{"compound": "In5Al2N3As4", "space_group": "R3m, no. 160", "system": "tin substituting for indium (site 5 of 5), 1 of 15 replaced", "method": "hybrid DFT (HSE06)", "substitution energy [eV]": 0.27}
{"compound": "SnSe5", "space_group": "C2/m, no. 12", "system": "aluminum substituting for tin, 1 of 6 replaced", "method": "vdW-DF2", "remark": "doubtful: it includes the strain energy of another functional's geometry", "substitution energy [eV]": -1.03}
{"compound": "β-HgB4O7", "system": "silicon substituting for boron (site 2 of 2), 1 of 16 replaced", "method": "DFT (r2SCAN)", "substitution energy [eV]": 0.13}
{"compound": "anticotunnite Mg2Si", "system": "cadmium substituting for magnesium (13-fold site), 1 of 32 replaced", "method": "PET-MAD-S 1.6 (machine-learned potential)", "substitution energy [eV]": 0.71}
{"compound": "SrLa2SnO6", "space_group": "R3, no. 146", "system": "cerium substituting for lanthanum (site 2 of 2), 1 of 8 replaced", "method": "DFT (PBEsol)", "substitution energy [eV]": 0.66}
{"compound": "Zn2BiSbO6", "space_group": "R-3, no. 148", "system": "nitrogen substituting for oxygen, 1 of 18 replaced", "method": "hybrid DFT (HSE06)", "remark": "doubtful: it includes the strain energy of another functional's geometry", "substitution energy [eV]": 4.83}
{"compound": "MgYCu", "space_group": "Pbcm", "system": "Al substituting for Mg, 1 in 8", "method": "r²SCAN+SOC", "substitution energy [eV]": -0.73}
{"compound": "B2 IrAl", "space_group": "Pm-3m", "system": "Mg substituting for Al, 1 in 16", "method": "DFT (r2SCAN)", "substitution energy [eV]": 0.24}
{"compound": "In2Al3P2As3", "space_group": "Cm, no. 8", "system": "sulfur substituting for phosphorus (next to 4 Al), 1 of 6 replaced", "method": "PET-MAD-S 1.6 (machine-learned potential)", "substitution energy [eV]": -0.21}
{"compound": "Ba3CaGe2O8", "space_group": "P-3m1", "system": "H substituting for O (2-fold site), 1 in 16", "method": "DFT (r2SCAN)", "substitution energy [eV]": 5.64}
{"compound": "Ca2Ni4ZnP3", "space_group": "C222", "system": "Se substituting for P (5-fold site), 1 in 9", "method": "r²SCAN+SOC", "remark": "doubtful: it includes the strain energy of another functional's geometry", "substitution energy [eV]": 0.12}
{"compound": "Lu3TaO7", "space_group": "C222_1, no. 20", "system": "lanthanum substituting for lutetium (7-fold site), 1 of 12 replaced", "method": "DFT (PBEsol)", "substitution energy [eV]": 0.35}
{"compound": "L12 TaCo3", "space_group": "Pm-3m", "system": "Fe substituting for Ta, 1 in 8", "method": "DFT (PBEsol)", "substitution energy [eV]": 2.03}
{"compound": "α-quartz SiO2", "system": "tin substituting for silicon, 1 of 9 replaced", "method": "DFT (r2SCAN)", "substitution energy [eV]": 5.00}
{"compound": "Hf2Si", "space_group": "I4/mcm, no. 140", "system": "iron substituting for hafnium, 1 of 16 replaced", "method": "DFT (r2SCAN)", "substitution energy [eV]": 2.23}
{"compound": "TiNiCuZn", "space_group": "F-43m, no. 216", "system": "platinum substituting for copper, 1 of 8 replaced", "method": "DFT (LDA)", "remark": "doubtful: it includes the strain energy of another functional's geometry", "substitution energy [eV]": -1.36}
{"compound": "In2GaAs3", "space_group": "R3, no. 146", "system": "iron substituting for gallium (site 1 of 2), 1 of 4 replaced", "method": "DFT (PBEsol)", "substitution energy [eV]": 1.85}
{"compound": "monoclinic ZnAs2", "system": "lead substituting for zinc (site 2 of 2), 1 of 8 replaced", "method": "DFT (LDA)", "remark": "doubtful: it includes the strain energy of another functional's geometry", "substitution energy [eV]": 1.35}
{"compound": "LaRuSbO6", "space_group": "P312, no. 149", "system": "bismuth substituting for ruthenium, 1 of 6 replaced", "method": "vdW-DF2", "remark": "doubtful: it includes the strain energy of another functional's geometry", "substitution energy [eV]": 0.54}
{"compound": "Sn2Ge3S2Se3", "space_group": "Cm, no. 8", "system": "lead substituting for germanium (site 1 of 3), 1 of 9 replaced", "method": "DFT (PBEsol)", "substitution energy [eV]": -0.42}
{"compound": "TiTaAl4", "space_group": "Cmcm", "system": "Ag substituting for Ti, 1 in 6", "method": "DFT (LDA)", "remark": "doubtful: it includes the strain energy of another functional's geometry", "substitution energy [eV]": 1.73}
{"compound": "SnSiGe2", "space_group": "P-4m2, no. 115", "system": "aluminum substituting for silicon (site 1 of 2), 1 of 8 replaced", "method": "r²SCAN+SOC", "remark": "doubtful: it includes the strain energy of another functional's geometry", "substitution energy [eV]": 0.10}
{"compound": "rhombohedral BaBiO3", "space_group": "R-3, no. 148", "system": "lead substituting for bismuth (site 1 of 2), 1 of 6 replaced", "method": "DFT (PBEsol)", "substitution energy [eV]": 0.59}
{"compound": "NiSi2", "space_group": "Fm-3m, no. 225", "system": "copper substituting for silicon, 1 of 32 replaced", "method": "DFT (LDA)", "remark": "doubtful: it includes the strain energy of another functional's geometry", "substitution energy [eV]": -0.57}
{"compound": "Sc6P2Te3S", "space_group": "P-1, no. 2", "system": "arsenic substituting for phosphorus, 1 of 6 replaced", "method": "DFT (r2SCAN)", "substitution energy [eV]": 0.32}
{"compound": "GaBPAs", "space_group": "R3m, no. 160", "system": "tin substituting for gallium, -1.2% biaxial strain in the (0001) plane (indexed on the ordered cell), 1 in 7", "method": "WC", "remark": "doubtful: it includes the strain energy of another functional's geometry", "substitution energy [eV]": 1.71}
{"compound": "TiNb2Cu", "space_group": "P4mm", "system": "Mo substituting for Ti, 1 in 8", "method": "DFT (r2SCAN)", "substitution energy [eV]": 0.30}
{"compound": "Hg2Zn3Se5", "space_group": "Cm, no. 8", "system": "cadmium substituting for zinc (site 1 of 3), 1 of 9 replaced", "method": "hybrid DFT (HSE06)", "remark": "doubtful: it includes the strain energy of another functional's geometry", "substitution energy [eV]": 0.15}
{"compound": "Ti", "space_group": "Fm-3m, no. 225", "system": "substitutional tantalum, 1 of 27 replaced", "method": "MS2", "remark": "doubtful: it includes the strain energy of another functional's geometry", "substitution energy [eV]": 0.23}
{"compound": "K2HgGeSe4", "space_group": "I-42m, no. 121", "system": "iodine substituting for selenium, 1 of 16 replaced", "method": "optB88-vdW", "remark": "doubtful: it includes the strain energy of another functional's geometry", "substitution energy [eV]": -0.10}
{"compound": "Ca5GaGe2", "space_group": "I4/mcm, no. 140", "system": "silicon substituting for gallium, 1 of 4 replaced", "method": "rMS-RPBEl", "remark": "doubtful: it includes the strain energy of another functional's geometry", "substitution energy [eV]": -0.25}
{"compound": "Hf4PdGa", "space_group": "P4/mcc, no. 124", "system": "gold substituting for palladium, 1 of 4 replaced", "method": "DFT (PBEsol)", "substitution energy [eV]": 0.34}